First-principles data

TaNb3VN5 (space group P3m1) by DFT (r2SCAN) -> atomic volume 10.4 Å³/atom
BeZnO2 (space group I-42d), +1.5% biaxial strain in the (100) plane by DFT-PBEsol -> atomic volume 9.1 Å³/atom
SrLaO4 (space group Cm), +1.5% biaxial strain in the (100) plane by PET-OMat-S (machine-learned potential) (remark: without LO-TO splitting) -> top zone-centre optical mode 1032 cm^-1
zinc-blende beryllium selenide by DFT (LDA) -> atomic volume 16.5 Å³/atom
Ca4YScSe6 (space group C2/m) by DFT-PBEsol -> electronic DOS in a window of about ±0.4 eV centered on the Fermi energy 0.357 states/eV per atom, G_H 40.81 GPa, Young's modulus (Voigt–Reuss–Hill average) 100.5 GPa, largest normal-mode wavenumber at the simulation cell's Brillouin-zone center 233.8 cm^-1, ΔE_mix vs. Immm Ca2ScSe3 and Immm Ca2YSe3 0.757 meV per atom, ν_H 0.232
ScGaAl2N4 (space group Cmmm) by DFT (LDA) (remark: doubtful: it includes the strain energy of another functional's geometry) -> ΔE_f -1.60 eV per atom
Cs2TlVSe4 (space group I-42m), -0.75% uniaxial strain along [110] by hybrid DFT (HSE06) -> theoretical lowest direct band-gap energy E_dir 2.582 eV
Ag6Au2TeSe3 (space group R3) by DFT-PBEsol -> electronic DOS in a window of about ±0.4 eV centered on the Fermi energy 0.082 states/eV per atom, G_H 11.18 GPa, Young's modulus (Voigt–Reuss–Hill average) 31.75 GPa, largest normal-mode wavenumber at the simulation cell's Brillouin-zone center 212.3 cm^-1, ΔE_mix vs. R32 Ag3AuSe2 and R32 Ag3AuTe2 0.939 meV per atom, ν_H 0.420
L12 TaRh3 by DFT (r2SCAN) (remark: without LO-TO splitting) -> top zone-centre optical mode 228 cm^-1
Ni5Al3 (space group Cmmm), +2% biaxial strain in the (100) plane by DFT (LDA) -> electronic DOS in a window of about ±0.2 eV centered on the Fermi energy 0.509 states/eV per atom, strain energy 4.035 meV per atom, average in-plane normal stress (+ tensile, − compressive) 2.243 GPa
Ag2CdSiTe4 (space group I-42m) by PBEsol+D3(BJ) -> ΔE_f -0.03 eV per atom
WCo (space group Pmma) by r2SCAN+rVV10 -> electronic DOS in a window of about ±0.4 eV centered on the Fermi energy 0.827 states/eV per atom
LaRuBN (space group P4/nmm) by DFT (LDA) -> ΔE_f -1.08 eV per atom
BaCaZn2Ge2 (space group Imm2) by r2SCAN+rVV10 -> electronic DOS in a window of about ±0.4 eV centered on the Fermi energy 0.216 states/eV per atom, ΔE_mix vs. P63/mmc BaZnGe and P63/mmc CaZnGe 37.79 meV per atom
ilmenite-type MnNiO3 by hybrid DFT (HSE06) -> ΔE_f -1.63 eV per atom
Sn2PbSi (space group P3m1) by hybrid DFT (HSE06) -> incompressibility 46 GPa